Calculated properties

[r2SCAN] Au3In2Bi (space group P63mc): volume = 23.6 Å³/atom